Simulation summary

chalcopyrite SnZnP2, Au_Zn defect, substituted fraction x = 1/8 by DFT-LDA -> substitution energy 1.0 eV
ordered Hf0.5Ti0.5O2, (001)-oriented film, thickness t ≈ 7 Å (ordered-cell indices) by HSE06 hybrid DFT -> ionization energy 8.2 eV
cubic ordered CdTe0.75S0.25 (space group Pm-3m) by GGA-PBE (remark: doubtful) -> density of states within about 0.4 eV of the Fermi level 0.303 states/eV per atom
beta-NaFeO2-type GaLiS2, (010)-oriented surface, film 3.9 angstroms in thickness by GGA-PBEsol -> mean distance to the nearest neighbour 2.236 Å, distance between the film's outermost nuclei 2.568 Å, shortest distance between two atoms 2.160 Å
cubic ordered Cd0.5Zn0.5Al2O4 (space group F-43m), neutral V_Al defect, 28-atom simulation cell, with respect to the elemental phases by r2SCAN meta-GGA -> formation energy 12.1 eV
tetragonal MnCs2HF5 (space group I4mm) by r2SCAN meta-GGA -> largest spin moment on one atom 2.884 μB
tetragonal Zn2CdS2Se (space group I-4m2), (100)-oriented surface, film 7.9 angstroms in thickness by PBEsol+D3(BJ) (remark: doubtful: it includes the strain energy of another functional's geometry) -> surface energy 0.7 J/m2
monoclinic ordered Sb2Se0.5Te2.5 (space group C2/m), two-dimensional (2D) nanosheet, 1 layer thick by r2SCAN+rVV10 (remark: doubtful: it includes the strain energy of another functional's geometry) -> formation energy -0.1 eV/atom